With r2SCAN meta-GGA, we obtain for V6ReOs in P4/mmm an occupation n_3d per V atom of 4.0, a DOS-weighted average of E − E_F over occupied V 3d states of -1.66 eV, an occupation n_5d per Re atom of 6.0, a DOS-weighted average of E − E_F over occupied Re 5d states of -2.77 eV, an occupation n_5d per Os atom of 6.9 and a DOS-weighted average of E − E_F over occupied Os 5d states of -3.31 eV.